DFT results

According to EAM (force field), Ni$_5$Ti (F$\bar{4}$3m) (remark: without LO-TO splitting) has a top optical phonon of 442 cm⁻¹.
According to DFT (PBEsol), MgCdLi$_2$ (F$\bar{4}$3m) (remark: without LO-TO splitting) has a top optical phonon of 337 cm⁻¹.
According to PET-MAD-S 1.6 (machine-learned potential), Pb$_3$MgS$_3$Se (R3m) (remark: without LO-TO splitting) has a top optical phonon of 287 cm⁻¹.
At the optB88-vdW level, RbZnP (P-6m2) (remark: without LO-TO splitting) shows a top optical phonon of 323 cm⁻¹.
At the SevenNet-l3i5 (machine-learned potential) level, C$_3$GeSi$_{10}$ (R3m) (remark: without LO-TO splitting) shows a top optical phonon of 1089 cm⁻¹.
According to MACE-MPA-0 (machine-learned potential), W$_4$MgCa$_3$O$_{16}$ (C2) (remark: without LO-TO splitting) has a top optical phonon of 843 cm⁻¹.
According to PET-OMat-S (machine-learned potential), HfFeIr2Co2Ga2 (P-4m2) (remark: doubtful: it relaxed to a cell whose proportions differ from the given one's by over 8%; without LO-TO splitting) has a top optical phonon of 239 cm⁻¹.
At the PET-MAD-S 1.6 (machine-learned potential) level, CdPbZr4C2 (P-6m2) (remark: without LO-TO splitting) shows a top optical phonon of 526 cm⁻¹.
At the DFT (PBEsol) level, AlGaCuNi (F$\bar{4}$3m) (remark: without LO-TO splitting) shows a top optical phonon of 287 cm⁻¹.
According to PET-OMat-S (machine-learned potential), InHgAsSe (R3m) (remark: without LO-TO splitting) has a top optical phonon of 201 cm⁻¹.
According to PET-OMat-S (machine-learned potential), Ni$_3$CoCa$_8$ (Pm) (remark: without LO-TO splitting) has a top optical phonon of 285 cm⁻¹.
According to r2SCAN meta-GGA, Ga$_8$Te$_3$Se (Amm2) (remark: without LO-TO splitting) has a top optical phonon of 136 cm⁻¹.